First-principles data

Formula; Symmetry; Case; Method; Remark; Result
short-circuited IrO₂(100)/Hf₀.₅Zr₀.₅O₂(001)/IrO₂(100) capacitor with a polar Pca2_1 film and O-terminated electrodes; -; 8 cation planes thick, ordered alloy, rutile IrO2 strained to fit the film, abrupt single-domain model, polarization counted from cubic fluorite, with 1 O added for each outermost cation at its top interface, polarized toward the top interface; r²SCAN+rVV10; "not checked against measurements; the reference film became distorted at an interface; includes any change in the interface's reconstruction"; ΔE vs. stoichiometric interface (ref. O₂, 0 K, no correction) -0.18 eV per O added
bixbyite In₂O₃; -; complex formed by a nitrogen substitutional on oxygen and a gallium substitutional on indium, charge +3, spin 1, on the In site with 6 O at a mean 2.19 Å, about C1 symmetry, nucleus: O with 1 N at 1.25 Å and 2 In at 2.44 to 2.48 Å, 1.25 Å from the atom with the most spin; r²SCAN on HSE06 geometries; the ground state is unsure; "electric quadrupole interaction constant eQV_zz/h of O-17 -6.98 MHz; spin density integrated over the atom's Voronoi cell 0.605 electrons"
a-Ga-Zn-O (cation ratio Ga:Zn = 1:2); -; "O atom (bonded to 1 Ga and 3 Zn; 3.18 Å from the defect) at an O vacancy with one H 3.9 Å away (charge -1; as H on metal; the missing O was bonded to 4 Zn; the metals nearest to the vacant site are Zn at 1.6 Å, Zn at 1.8 Å, Zn at 1.9 Å, Zn at 2.1 Å and Zn at 2.9 Å)"; r2SCAN; "such values missed their lab check; a learned potential made the glass; it may ionize in a larger cell; metals trap two of the electrons, and in HSE06 such forms are almost never as stable as charge +1; the sign means little, as η is near 1"; "¹⁷O quadrupole coupling C_Q (eQV_zz/h) 3.18 MHz; η (EFG) 0.92"
Au; Fm-3m, #225; substitutional copper impurity; RPBE on r²SCAN geometries; not checked against measurements; E_sol(Cu) vs. bulk Cu -0.04 eV
hafnon (HfSiO₄); -; complex formed by a vacant oxygen site and a nitrogen substitutional on oxygen, charge +2, Cs symmetry, local vibrational mode: the only one, mainly a stretch of Si-N, in a phonon gap; r2SCAN; its lab check passed, but had no case like this; "harmonic ¹⁴N → ¹⁵N isotope shift for the defect N atom -18.5 1/cm; ²⁸Si→³⁰Si isotope shift of the harmonic frequency for one Si atom 1.76 Å from the defect's N -5.9 1/cm"
hydrogen-covered (100) face of Si₀.₅Ge₀.₅ (2×1 phase, one H bound to each dimer atom); -; band of the bend of SiH bonded to three Ge (2 modes per cell) at the reacting site before the step Si-H* + Hf(NEtMe)4 → Si-Hf(NEtMe)3* + HNEtMe, 1.2 nm² cell; PBEsol; one random arrangement of the alloy; mean harmonic wavenumber weighted by IR intensity 575 1/cm
CuAl2; I4/mcm; randomly placed Pd atoms on Cu sites, 11.9 per 100 lattice sites, or 36% of the Cu sites; PBEsol; -; "root-mean-square displacement of atoms from their ideal lattice positions 0.06 Å; largest principal strain against the perfect crystal at equal volume, in any cell, uncertain by up to 2 points 1.3 %"
uncovered (110) surface of GeO₂ with the rutile structure; -; ordered monolayer of the carboxylic acid C9H18O2 (R-COOH → RCOO* + H*, R = octyl, H* on a surface anion), 2.8 molecules per nm², 1 per cell; rev-vdW-DF2; "this kind of calculation missed its lab check; sensitive to the slab's thickness"; SAM thickness (uncoated surface's top atom to molecules' top atom, H atoms excluded) 7.0 Å